Calculated properties

Within RPBE, the isolated Cu adatom on Ag(111) at an A step (square microfacet) (remark: the same calculation in r2SCAN+rVV10 missed its lab check on metal adatoms) is found to have an adsorption energy of the adatom attached to the step from the lower terrace, free-atom reference (negative = bound) of -2.401 eV.

An O atom (bonded to 4 Zn; 3.68 Å from the defect) at interstitial H (charge -1; as H on metal; nearest metals Zn at 1.7 Å, Zn at 1.8 Å, Zn at 2.2 Å, Zn at 2.7 Å and Zn at 2.7 Å) in amorphous indium zinc oxide with an atomic In:Zn ratio of 1:5 was studied in r2SCAN (remark: such values missed their lab check; a learned potential made the glass; usually not the lowest form at this charge; the sign means little, as η is near 1), where its ¹⁷O quadrupole coupling C_Q (eQV_zz/h) equals -2.16 MHz and its EFG asymmetry parameter η equals 0.91.

N on O's site near the interface of amorphous SiO2 on amorphous InGaZnO4 (model 2) (3.5 Å into the amorphous InGaZnO4 from interface 2) was studied in HISS (remark: one site in one model; includes a wider rearrangement of the stack; the same calculation in HSE06 missed its lab check), where its Fermi level above the amorphous InGaZnO$_4$ VBM at which charge states +3 and 0 have equal formation energy equals 1.91 eV.

Within HSE06, a vacancy on the oxygen sublattice paired with magnesium at the hafnium position in baddeleyite-type hafnium dioxide (O site surrounded by 3 Hf atoms averaging 2.08 Å away, m$_{tot}$(q = 0) = 0 μB, m$_{tot}$(q = -1) = 1 μB, q = 0 not in its ground-state configuration) (remark: such barriers missed their lab check, and real ones can be far lower) is found to have a Marcus barrier for electron capture in charge state 0 of 0.00 eV.